Calculated properties

the reaction Ti(CH3)Cl3(g) + 5 Al(CH3)2Cl(g) + 7/2 H2(g) → TiAl(s) + 4 Al(CH3)Cl2(g) + 7 CH4(g); rev-vdW-DF2 (remark: this method missed its lab check, putting depositions too far uphill); reaction energy without zero-point or thermal corrections: -4.75 eV; ΔG at 200 °C with each gas at 1 bar: -4.34 eV; ΔG at 300 °C with each gas at 1 bar: -4.36 eV; ΔG at 400 °C with each gas at 1 bar: -4.38 eV
overall reaction RhH(PF3)4(g) + (1/3)CH3CH2I(g) → Rh(s) + 4PF3(g) + (1/6)I2(g) + (2/3)CH4(g); RPBE//rev-vdW-DF2 (remark: this method missed its lab check, putting depositions too far uphill); reaction energy without zero-point or thermal corrections: 1.07 eV; ΔG at 200 °C with each gas at 1 bar: -1.69 eV; ΔG at 300 °C with each gas at 1 bar: -2.22 eV; ΔG at 400 °C with each gas at 1 bar: -2.73 eV
the reaction Ru(MeCp)2(g) + 32/3 H2(g) → Ru(s) + 19/6 C2H4(g) + 17/3 CH4(g); optB88-vdW//rev-vdW-DF2 (remark: this method missed its lab check, putting depositions too far uphill); reaction energy without zero-point or thermal corrections: -5.55 eV; ΔG at 200 °C with each gas at 1 bar: -3.27 eV; ΔG at 300 °C with each gas at 1 bar: -3.11 eV; ΔG at 400 °C with each gas at 1 bar: -2.91 eV
reaction Ni(tmeda)Cl2(g) + 2 SiH2I2(g) → NiSi(s) + tmeda(g) + SiCl2(g) + 2 H2(g) + 2 I2(g), tmeda: tetramethylethylenediamine; r²SCAN+rVV10//rev-vdW-DF2 (remark: this method missed its lab check, putting depositions too far uphill); reaction energy without zero-point or thermal corrections: 3.35 eV; ΔG at 200 °C with each gas at 1 bar: 1.21 eV; ΔG at 300 °C with each gas at 1 bar: 0.82 eV; ΔG at 400 °C with each gas at 1 bar: 0.43 eV
reaction Ir(MeCp)(cod)(g) + 75/4 O2(g) → Ir(s) + 14 CO2(g) + 19/2 H2O(g), cod: 1,5-cyclooctadiene; RPBE//rev-vdW-DF2 (remark: this method missed its lab check, putting depositions too far uphill); reaction energy without zero-point or thermal corrections: -77.12 eV; ΔG at 200 °C with each gas at 1 bar: -79.12 eV; ΔG at 300 °C with each gas at 1 bar: -79.62 eV; ΔG at 400 °C with each gas at 1 bar: -80.14 eV
reaction Nb(CH3O)5(g) + 4 SiH3Cl(g) → NbSi2(s) + 2 SiCl2(g) + 5 CO(g) + 27/2 H2(g); rev-vdW-DF2 (remark: this method missed its lab check, putting depositions too far uphill); reaction energy without zero-point or thermal corrections: 11.83 eV; ΔG at 200 °C with each gas at 1 bar: 0.38 eV; ΔG at 300 °C with each gas at 1 bar: -1.56 eV; ΔG at 400 °C with each gas at 1 bar: -3.51 eV
the reaction 3 Rh(acac)(CO)2(g) + 2 Si2H6(g) → Rh3Si4(s) + 3 CH3CCH(g) + 3 CH2CO(g) + 6 CO(g) + 9/2 H2(g) + 3 H2O(g), acac: acetylacetonate; optB88-vdW//rev-vdW-DF2 (remark: this method missed its lab check, putting depositions too far uphill); reaction energy without zero-point or thermal corrections: 8.10 eV; ΔG at 200 °C with each gas at 1 bar: -2.66 eV; ΔG at 300 °C with each gas at 1 bar: -4.70 eV; ΔG at 400 °C with each gas at 1 bar: -6.73 eV
reaction 2 Ni(PF3)4(g) + SiCl4(g) + 2 H2(g) → Ni2Si(s) + 8 PF3(g) + 4 HCl(g); RPBE//rev-vdW-DF2 (remark: this method missed its lab check, putting depositions too far uphill); reaction energy without zero-point or thermal corrections: 4.10 eV; ΔG at 200 °C with each gas at 1 bar: -1.72 eV; ΔG at 300 °C with each gas at 1 bar: -2.83 eV; ΔG at 400 °C with each gas at 1 bar: -3.91 eV